Calculated properties

1. LaNi2Zn9 in I4_1/amd: r2SCAN meta-GGA average QTAIM atomic volume of La 22.0 Å³, average QTAIM atomic volume of Ni 14.0 Å³, average QTAIM atomic volume of Zn 14.5 Å³
2. Pd2InSn in Pmmn: r2SCAN meta-GGA average QTAIM atomic volume of Pd 20.3 Å³, average QTAIM atomic volume of In 19.8 Å³, average QTAIM atomic volume of Sn 20.3 Å³
3. Ba3NiRuSbO9 in P-3m1: r2SCAN+U average QTAIM atomic volume of Ba 22.1 Å³, average QTAIM atomic volume of Ni 8.7 Å³, average QTAIM atomic volume of Ru 9.8 Å³, average QTAIM atomic volume of Sb 8.8 Å³, average QTAIM atomic volume of O 12.8 Å³
4. CrMoF5 in P2_1/c: r2SCAN+U average QTAIM atomic volume of Cr 11.7 Å³, average QTAIM atomic volume of Mo 13.2 Å³, average QTAIM atomic volume of F 15.0 Å³
5. CuSbSe2 in R3m: r2SCAN+rVV10 average QTAIM atomic volume of Cu 14.2 Å³, average QTAIM atomic volume of Sb 22.7 Å³, average QTAIM atomic volume of Se 28.2 Å³
6. MnAs4 in C2/m: r2SCAN meta-GGA average QTAIM atomic volume of Mn 12.5 Å³, average QTAIM atomic volume of As 23.8 Å³
7. ZrPdGa in P6_3/mmc: r2SCAN meta-GGA average QTAIM atomic volume of Zr 14.5 Å³, average QTAIM atomic volume of Pd 20.6 Å³, average QTAIM atomic volume of Ga 16.2 Å³
8. CuAuO2 in I4122: r2SCAN meta-GGA average QTAIM atomic volume of Cu 11.1 Å³, average QTAIM atomic volume of Au 18.6 Å³, average QTAIM atomic volume of O 10.7 Å³